{"formula": "an N vacancy near the interface of pseudomorphic Al0.5Ga0.5N on GaN(0001)", "case": "0.9 Å into the GaN from interface 2, the N face, (000-1), of GaN against Al0.5Ga0.5N, at a site bonded to 1 Al + 3 Ga", "xc": "hybrid DFT (HSE06)", "remark": "one site in one model; this method missed its lab check", "E_t − E_v (+3/+1), GaN [eV]": 0.54, "thermodynamic transition level (+3/+1), energy below the conduction band edge of GaN [eV]": 2.67, "E_t − E_v (+3/+1), Al₀.₅Ga₀.₅N [eV]": 0.87, "thermodynamic transition level (+3/+1), energy below the conduction band edge of Al₀.₅Ga₀.₅N [eV]": 3.28, "E_t − E_v (+1/0), GaN [eV]": 3.20, "thermodynamic transition level (+1/0), energy below the conduction band edge of GaN [eV]": 0.01}
{"formula": "interstitial H near the interface of SiO2 on GaN(1-100)", "case": "0.9 Å into the amorphous SiO2 from interface 2, bonded to 1 O at charge +1, bonded to 1 Si at charge -1", "xc": "TASK", "remark": "one site in one model; its depth differs with its charge; the same calculation in HSE06 missed its lab check", "E_t − E_v (+1/-1), GaN [eV]": 2.30}
{"formula": "N vacancy plus H close to the interface between Al₂O₃ and the (0001) face of GaN", "case": "4.1 Å deep in GaN, interface 1, Ga-face (0001) GaN/Al₂O₃", "xc": "HISS", "remark": "one site in one model; a metastable level in HSE06; the passivant doesn't stay bonded at the defect; the same calculation in HSE06 missed its lab check", "E_t − E_v (+2/+1), GaN [eV]": 2.89}
{"formula": "gallium vacancy near the interface of Al₂SiO₅ with the (0001) surface of GaN", "case": "d = 0.8 Å from interface 1 into GaN, (0001) Ga-face of GaN abutting Al₂SiO₅, NN: 3 N + 1 O", "xc": "DFT (r2SCAN)", "remark": "one site in one model; a metastable level in HSE06; the defect moves or rebonds away from this site; includes a wider rearrangement of the stack; not converged with the cell's size; a broken-symmetry spin state; the same calculation in HSE06 missed its lab check", "E_t − E_v (+3/0), GaN [eV]": 0.72}